{"formula": "NaLi₂N", "sg": "I4̄m2, #119", "xc": "PBEsol", "density [g/cm³]": 1.512, "mean distance to the nearest neighbour [Å]": 2.058, "lattice constant a [Å]": 3.694, "lattice constant c [Å]": 8.188, "mean distance from the Li site to its first shell of neighbours [Å]": 1.905}